Simulation summary

crystal & case & method & remark & result \\
\hline
reconstructed adsorbate-free β-Si3N4(0001) & one impact of a neutral 15 eV Ar atom, impinging along the normal, 0.1 Å off the middle of the widest gap between top atoms, lateral distances 0.24 Å to N sitting 1.7 Å below the top and 1.54 Å to Si sitting 1.9 Å below the top, 0 K slab, depths referenced to the host's top atom (positive below, negative above) & r²SCAN molecular dynamics & one trajectory, not a mean & substrate kinetic energy E_k at 1.3 fs 0.00 eV; substrate kinetic energy E_k at 8.9 fs 0.00 eV; substrate kinetic energy E_k at 16.8 fs 0.14 eV; substrate kinetic energy E_k at 24.1 fs 2.22 eV; substrate kinetic energy E_k at 28.2 fs 4.53 eV; substrate kinetic energy E_k at 64.9 fs 3.35 eV \\
reconstructed F-terminated amorphous SiO2 & one impact of a neutral 25 eV Xe atom, normal incidence, aimed 0.1 Å from the highest Si atom, on a line passing 0.89 Å from an F 0.8 Å above the top and 0.10 Å from an Si 0.4 Å below the top, slab at 0 K, depths below the host's highest atom, negative above it & r²SCAN molecular dynamics & the total energy wasn't well conserved; one trajectory, not a mean; a learned potential made the glass & substrate kinetic energy E_k at 1.3 fs 0.00 eV; substrate kinetic energy E_k at 11.6 fs 0.00 eV; substrate kinetic energy E_k at 22.4 fs 0.05 eV; substrate kinetic energy E_k at 33.6 fs 1.45 eV; substrate kinetic energy E_k at 46.3 fs 6.00 eV; substrate kinetic energy E_k at 62.8 fs 7.42 eV \\
hydroxylated monoclinic-HfO2(-111) carrying 2.3 terminal and 2.3 bridging OH/nm² & one impact of a neutral 50 eV Ar atom, incident along the normal, aimed at a point 0.1 Å from the highest Hf atom, on a line that passes 1.78 Å from O 0.7 Å below the top and 0.10 Å from Hf 1.7 Å below the top, slab at 0 K, depths below the host's highest atom, negative above it & r²SCAN molecular dynamics & the pseudopotentials make the closest collision's repulsion too high; the total energy wasn't well conserved; one trajectory, not a mean & substrate kinetic energy E_k at 0.8 fs 0.00 eV; substrate kinetic energy E_k at 5 fs 0.00 eV; substrate kinetic energy E_k at 9.2 fs 0.00 eV; substrate kinetic energy E_k at 13.4 fs 0.03 eV; substrate kinetic energy E_k at 17.6 fs 0.36 eV; substrate kinetic energy E_k at 23.1 fs 8.89 eV \\